PET-MAD, by classical dynamics predicts that hexagonal YPtP (space group P-6m2) (temperature: 1600) has an average linear CTE (300–1600 K, MD with a universal MLIP) of 12.3 ×10⁻⁶ K⁻¹.